Relaxed structures from a DFT study of Sn on Ga's site near the interface of amorphous HfO2 on amorphous InGa3Zn2O8

They can include metastable forms and reference structures, such as a clean host or a free molecule. Learned potentials proposed many of the starting structures, and made any amorphous part.

A periodic cell (Ga59Hf80In20O320SnZn40, charge +1), relaxed in HSE06:
520
Lattice="11 11 0 -11 11 0 0 0 25.96" pbc="T T T"
O -4.729 8.388 0.017
Ga 0.846 4.878 0.142
Ga 0.845 15.839 0.175
O 0.618 1.318 0.364
O 0.609 12.337 0.386
Ga -9.21 9.332 0.552
Ga 1.797 9.373 0.551
O 4.504 5.768 0.676
O -6.725 10.959 0.664
O 4.308 11 0.652
O 4.492 16.744 0.735
O 0.53 8.064 0.799
O 0.512 19.034 0.83
O -0.754 5.861 0.925
O -7.573 8.441 0.926
O 3.442 8.475 0.883
O -0.747 16.821 0.942
Zn -6.258 12.863 0.981
Zn 4.755 12.905 0.981
In -1.255 2.422 1.094
In -1.281 13.446 1.105
O 7.71 9.948 1.294
O -3.321 9.98 1.313
O 1.805 5.531 1.62
O -3.826 5.868 1.696
Zn 7.295 11.842 1.715
Zn -3.73 11.857 1.711
O 1.807 16.488 1.673
O -3.827 16.837 1.684
Zn -3.937 7.976 1.791
Zn 7.066 7.958 1.762
In -1.244 9.834 1.841
In 9.761 9.788 1.837
O -10.009 10.335 1.927
O 1.007 10.37 1.945
Zn -5.273 15.532 1.995
Zn 5.668 15.606 2.049
Ga -6.529 9.756 2.114
Ga 4.512 9.77 2.066
Ga -9.624 12.247 2.126
Ga 1.375 12.294 2.13
O -4.794 13.573 2.138
O 6.192 13.646 2.148
O -7.879 12.99 2.168
O 3.125 13.024 2.157
Ga 0.491 6.782 2.251
O -1.974 7.815 2.326
Ga 0.483 17.745 2.263
O 0.561 2.984 2.361
In 3.46 6.781 2.366
O 0.55 14.02 2.396
O -2.002 18.75 2.359
O -2.077 3.741 2.54
Ga -2.11 5.631 2.504
O 9.315 11.848 2.484
O -1.669 11.864 2.483
Ga -2.137 16.588 2.542
In 3.44 17.754 2.474
Zn 2.553 3.829 2.564
O -2.152 14.703 2.574
Zn 2.593 14.832 2.688
O 5.245 8.084 2.81
O -5.807 8.051 2.895
O -5.268 11.025 3.009
O 5.786 11.048 2.958
O 1.691 7.866 3.126
O 4.218 4.847 3.204
O 1.687 18.816 3.167
O 3.342 10.178 3.437
O 4.199 15.891 3.365
O -0.428 5.783 3.522
O -7.717 10.156 3.459
Zn 7.511 13.988 3.576
O -0.436 16.776 3.556
Ga -9.539 9.627 3.721
Ga 1.512 9.676 3.709
Zn -6.98 12.001 3.7
Zn 4.06 12.012 3.663
Zn -3.512 13.853 3.663
Ga 0.114 4.039 3.841
Ga 0.129 15.052 3.895
O -0.737 9.665 4.006
O -0.733 20.598 3.983
O -9.875 11.702 4.062
O 1.16 11.769 4.082
O -2.84 6.086 4.257
O -2.847 16.998 4.329
O 1.861 4.315 4.427
Ga 6.713 10.579 4.446
In -1.965 7.967 4.48
Ga -4.291 10.64 4.492
In -0.945 11.804 4.52
In 10.045 11.757 4.509
In -1.977 18.909 4.501
O 1.867 15.203 4.581
O 3.553 6.904 4.656
Ga -5.531 7.829 4.737
Ga 5.437 7.807 4.677
O 7.068 8.819 4.68
O -3.913 8.877 4.688
Ga 3.49 5.031 4.921
O 3.441 17.831 4.923
O -0.744 2.908 5.019
O 8.007 11.821 5.01
O -3.027 11.977 4.95
O -0.791 13.963 5.053
O -4.504 14.544 5.127
O 3.741 13.035 5.199
O 6.725 14.602 5.154
Ga 3.444 15.985 5.155
O -7.332 12.839 5.332
O 1.633 9.286 5.55
Ga -3.666 5.244 5.624
Ga -3.823 16.142 5.587
O 1.564 20.286 5.588
O 5.842 6.372 5.734
O -5.072 6.403 5.767
Ga 2.756 7.948 5.94
O 5.778 11.138 5.94
O -5.148 11.186 6.022
In -9.108 12.071 6.012
In 1.942 12.393 5.954
Zn 5.166 13.889 6.121
Ga 2.701 18.986 6.119
O 4.535 8.604 6.312
O -6.486 8.666 6.314
Zn -6.081 13.933 6.27
O -1.155 7.817 6.379
O -1.369 18.884 6.491
O -0.208 0.299 6.574
Zn -0.008 9.358 6.577
O -0.251 11.348 6.555
O 3.735 4.534 6.66
Zn -0.04 20.275 6.691
Ga -0.466 3.281 6.783
Ga 7.335 11.908 6.768
Ga -3.612 12.112 6.777
Ga -0.595 14.387 6.824
O 4.11 15.457 6.804
O 0.022 5.003 7.149
Ga -6.302 10.33 7.128
Ga 4.631 10.283 7.085
O -2.678 5.137 7.215
O 1.209 2.611 7.272
O 2.982 11.085 7.316
O 1.05 13.692 7.304
O -0.572 16.141 7.313
Zn 1.948 5.018 7.383
Ga -1.235 6.34 7.441
O 2.151 7.052 7.396
Zn 5.532 7.088 7.449
Zn -5.52 7.215 7.428
O -8.03 10.896 7.439
O -3.183 16.18 7.355
O 6.372 13.248 7.559
O -4.735 13.342 7.603
O -1.945 13.317 7.598
O -1.76 2.316 7.683
Ga -1.968 17.59 7.657
O 1.962 18.446 7.718
O 8.282 10.709 7.836
O -2.772 10.76 7.817
Ga -1.141 11.602 8.209
Ga 9.901 11.576 8.24
O 7.27 7.617 8.328
O -3.904 7.684 8.314
Zn 0.81 16.905 8.299
O 5.737 10.372 8.548
In -3.225 3.555 8.621
O 0.35 9.774 8.569
O -5.31 10.398 8.656
In -3.329 14.56 8.734
Ga 4.326 15.582 8.705
O 0.3 20.815 8.693
Ga 2.112 10.366 8.789
Ga -3.635 9.401 8.89
Ga 7.34 9.398 8.893
Ga -8.856 10.209 8.942
O 4.427 17.507 8.909
Zn 1.779 2.487 9.035
O 4.548 6.524 9.027
Zn 1.762 13.654 9.021
Ga 2.732 7.221 9.148
O 3.802 13.835 9.129
O -0.886 6.91 9.169
O 3.393 9.08 9.194
Zn -5.49 12.396 9.217
Zn 5.486 12.436 9.184
O -7.191 13.743 9.2
O -0.913 17.916 9.251
O 6.133 15.635 9.418
Ga 4.209 4.539 9.525
O 2.405 5.284 9.525
Ga 2.767 18.305 9.47
O -7.566 9.078 9.614
O 2.161 16.485 9.637
Ga -0.329 8.648 9.908
O -4.923 15.569 9.901
O -9.046 11.67 10.017
O 1.926 11.738 9.96
O -1.1 11.964 10.043
In -4.637 6.663 10.102
O -2.092 9.303 10.135
O 9.874 11.958 10.082
O -3.805 12.964 10.1
O 7.149 13.039 10.091
Ga -0.386 19.703 10.056
O 8.817 9.344 10.171
In 6.324 6.681 10.252
O 1.363 7.738 10.341
O -2.086 4.132 10.439
O -2.153 15.156 10.478
Ga -1.431 5.87 10.595
O -4.594 8.86 10.588
O 6.237 8.858 10.615
Ga 4.564 9.749 10.559
O 1.252 18.899 10.609
Ga -6.19 9.822 10.734
O 4.753 11.551 10.747
Ga -1.496 16.875 10.738
O 1.143 3.058 10.766
O 1.127 14.119 10.762
O -6.134 11.64 10.883
Ga -2.677 11.852 11.048
Ga 8.268 11.929 11.03
Zn 0.452 0.454 11.172
O -2.84 6.812 11.208
Zn 0.459 11.459 11.214
In -7.672 12.904 11.213
In 3.328 12.981 11.154
Ga 1.799 4.747 11.342
O -2.886 17.898 11.26
Ga 1.815 15.786 11.408
O 3.65 4.098 11.468
Zn 7.245 14.491 11.512
O 0.018 5.395 11.639
Zn -3.826 14.417 11.567
O 3.555 15.044 11.573
Ga -3.044 8.73 11.713
Ga 7.86 8.875 11.737
O 0.182 9.588 11.703
O -0.064 16.315 11.719
O -5.839 6.666 11.81
O 0.018 20.636 11.889
In -0.745 3.154 11.988
O 5.19 6.674 12.038
O 3.453 9.245 12.012
In -0.749 14.127 12.008
O 7.597 10.726 12.249
Sn 1.641 8.247 12.268
O -3.261 10.607 12.272
O -6.598 9.3 12.431
O -2.648 13.06 12.503
O 8.377 13.115 12.493
Ga 4.71 16.074 12.465
Ga 1.135 19.073 12.501
Ga 4.702 5.043 12.604
O 2.287 6.371 12.783
O 0.136 12.42 12.845
O 2.123 17.392 12.81
O 0.051 1.367 12.859
O 6.184 15.083 12.904
O -8.138 12.029 13.002
O 3.028 12.085 12.995
O -4.825 15.053 13.019
O 1.448 3.89 13.234
Zn -5.326 8.043 13.173
O -0.136 7.639 13.33
O 1.427 14.863 13.309
O -3.379 8.135 13.434
O -0.377 18.422 13.428
Zn 6.048 7.57 13.471
O 7.734 8.317 13.457
Zn 10.433 10.468 13.518
Zn 3.478 10.281 13.643
Zn -7.563 10.251 13.678
O -1.16 4.238 13.751
Hf 0.284 5.689 13.787
Zn -0.699 9.491 13.777
O -1.202 15.135 13.841
Hf 0.272 16.535 13.867
Hf 1.669 13.078 14.034
Hf 1.609 2.127 14.07
Hf -3.52 11.729 14.108
Hf 7.435 11.828 14.106
O 2.08 19.653 14.093
O 2.231 8.592 14.243
O 4.319 16.278 14.316
O 4.3 5.199 14.429
Zn -1.918 18.551 14.647
Zn -2.678 6.861 14.671
O 5.8 13.059 14.718
Hf 3.175 17.948 14.696
Hf 3.245 6.909 14.815
O -2.073 10.555 14.76
O 8.947 10.711 14.752
O -5.218 12.979 14.761
O -6.059 7.92 14.979
O 4.993 7.954 14.976
O 0.45 10.525 15.035
Hf 5.764 15.053 14.981
O -10.467 10.801 15.122
Hf -5.257 14.949 15.091
O -3.561 5.092 15.308
O 1.642 5.718 15.325
O -4.878 10.584 15.288
O 6.13 10.633 15.263
O -2.427 13.067 15.312
O 8.533 13.162 15.31
O 1.676 16.698 15.361
O -0.939 6.005 15.495
O 3.32 10.647 15.526
O -7.936 13.487 15.516
O 3.163 13.565 15.503
O -7.694 10.576 15.571
O -3.668 16.016 15.579
O -0.917 16.933 15.62
O 0.419 2.268 15.707
Hf -1.766 4.065 15.754
O 0.615 13.004 15.761
Hf -1.852 15.057 15.801
Hf -0.969 11.762 16.041
Hf 9.985 11.867 16.11
Hf -6.369 11.956 16.143
Hf 4.63 12.056 16.108
Hf 1.624 9.43 16.195
Hf -9.424 9.455 16.177
O -3.024 18.916 16.19
O -3.191 7.685 16.349
Hf -4.878 8.863 16.483
Hf 6.204 8.91 16.494
O 2.695 18.681 16.605
O 2.751 7.635 16.675
O -0.024 19.109 16.714
O 0.015 8.09 16.754
O -0.029 4.165 17.032
O 5.566 15.027 16.991
O -0.015 15.055 16.991
Hf 0.695 6.206 17.074
Hf 1.89 13.992 17.142
O -5.583 14.952 17.07
Hf 0.685 17.192 17.073
Hf 1.849 2.993 17.166
O -0.886 10.354 17.5
O 10.107 10.414 17.524
O -2.543 4.391 17.602
O -5.594 7.211 17.608
O 5.519 7.192 17.56
O -5.04 12.207 17.635
O 5.982 12.235 17.61
O -2.536 15.254 17.711
Hf -4.143 5.728 17.83
Hf -1.861 8.481 17.766
O -1.386 12.804 17.839
Hf -4.134 16.603 17.827
Hf -1.846 19.508 17.785
O -1.464 1.901 17.86
O -6.073 9.742 17.943
O -3.505 9.699 17.889
O 7.513 9.722 17.929
O -8.829 10.061 17.927
O 2.215 10.114 17.914
O -7.501 12.873 17.902
O 3.561 12.913 17.883
O 2.182 4.845 17.998
O 4.98 9.713 17.97
O 2.175 15.845 18.005
O 1.043 1.749 18.52
Hf -7.362 8.103 18.46
Hf 3.724 8.08 18.493
O 1.13 12.81 18.582
O -2.752 17.836 18.691
O -2.772 6.888 18.788
Hf -5.719 13.829 18.828
Hf 5.335 13.895 18.778
Hf -0.966 3.709 18.882
O -0.249 5.801 18.897
Hf -0.908 14.617 18.88
O -0.245 16.734 18.884
O 1.687 7.538 19.025
O 1.633 18.522 19.001
Hf -4.586 10.935 19.232
Hf 6.425 10.975 19.24
Hf -0.922 11.401 19.239
Hf 10.089 11.485 19.247
Hf -8.326 11.492 19.332
Hf 2.705 11.532 19.318
O -4.885 15.739 19.448
O 6.067 15.843 19.405
O -0.859 8.463 19.552
O -0.868 19.414 19.572
O 3.851 6.422 19.668
O 3.799 17.471 19.699
O -4.082 13.08 19.814
O 6.942 13.149 19.795
Hf 1.786 5.643 19.924
Hf 1.774 16.63 19.925
O -6.375 11.938 20.003
O 4.662 11.955 19.989
O -7.749 9.437 20.12
O 3.296 9.424 20.116
O -2.637 10.799 20.112
O 8.392 10.841 20.129
O -2.177 4.559 20.217
O -10.235 10.797 20.172
O 0.799 10.802 20.166
O 0.722 3.915 20.28
O 0.736 14.899 20.324
O -2.116 15.492 20.258
O -1.1 13.062 20.428
O -6.807 14.447 20.444
O 4.235 14.453 20.415
Hf -1.535 17.474 20.443
O -1.138 2.139 20.451
Hf -1.535 6.523 20.468
Hf 0.978 8.796 20.529
Hf 0.948 19.78 20.54
O -4.86 9.758 20.947
O 6.173 9.77 20.935
O -8.651 12.63 21.123
O 2.396 12.612 21.14
Hf 4.733 5.322 21.204
Hf 4.731 16.338 21.177
O 0.417 6.807 21.272
Hf -3.412 14.284 21.276
Hf 7.631 14.285 21.309
O 0.405 17.776 21.27
O -2.913 18.69 21.323
O -2.918 7.711 21.363
Hf 0.552 2.327 21.537
Hf 0.581 13.278 21.512
O 2.652 5.606 21.745
Hf 8.137 9.636 21.804
Hf -2.904 9.652 21.822
O 2.649 16.574 21.753
Hf -6.635 9.051 21.88
Hf 4.401 9.076 21.873
O -0.733 9.508 21.933
O -0.694 20.474 21.946
O -4.368 4.919 21.975
O -5.706 7.191 22.014
O 5.293 7.198 21.997
Hf -6.8 13.01 22.008
Hf 4.238 13.025 21.988
O -4.372 15.92 21.99
O 2.285 8.461 22.154
O 2.281 19.423 22.151
O -1.88 5.689 22.449
O -6.789 10.966 22.533
O 4.263 10.992 22.529
O -4.793 13.159 22.512
O 6.251 13.164 22.507
O -1.879 16.702 22.478
Hf -3.778 6.69 22.943
O -2.318 13.799 22.91
O -6.776 14.974 22.903
O 4.246 14.974 22.89
Hf -3.762 17.696 22.936
O -2.286 2.818 22.95
O 0.473 3.498 23.129
Hf 1.628 6.793 23.071
O 0.472 14.45 23.12
Hf 1.626 17.751 23.075
O 0.432 0.95 23.227
O 0.437 11.931 23.225
O -3.827 8.725 23.495
O 7.171 8.738 23.453
O 8.701 10.742 23.498
O -2.341 10.765 23.505
Hf -0.351 10.168 23.744
Hf -1.332 15.339 23.835
Hf -0.304 21.151 23.761
Hf -1.355 4.397 23.88
O 0.316 8.227 23.963
O -6.736 8.924 24.024
O 4.263 8.949 24.003
O -7.845 12.711 24.036
O 3.171 12.726 24.026
O 0.336 19.193 23.972
O 5.787 5.979 24.439
O 3.097 6.371 24.388
Hf -3.914 13.222 24.407
Hf 7.1 13.217 24.417
O 3.097 17.356 24.408
O 0.295 5.813 24.494
O -5.223 5.972 24.468
O 0.294 16.775 24.5
Hf -7.09 10.858 24.567
Hf 3.934 10.884 24.559
Hf 1.257 2.192 24.667
O -2.526 6.592 24.703
O -4.942 11.328 24.7
O 6.098 11.322 24.692
Hf 1.266 13.167 24.67
O -2.555 17.672 24.726
Hf 4.128 4.501 24.784
Hf 4.125 15.483 24.77
O -2.987 3.955 25.042
O -9.094 10.273 24.957
O 1.932 10.329 24.97
O -2.981 14.963 25.007
Hf 7.509 9.945 25.128
Hf -3.524 9.962 25.15
Hf 4.636 7.473 25.32
Hf -0.824 7.385 25.39
Hf -6.381 7.455 25.369
O -5.592 14.028 25.424
O 5.413 14.018 25.402
Hf -0.811 18.347 25.388
O -0.334 3.505 25.529
O 2.319 3.834 25.471
O -1.415 9.425 25.515
O -0.345 14.483 25.523
O 2.312 14.824 25.46
O -1.38 20.412 25.511
Zn -3.797 5.513 25.794
Zn -3.778 16.524 25.771
O 6.281 8.397 25.943
O -2.802 12.326 25.889
O 8.21 12.326 25.908
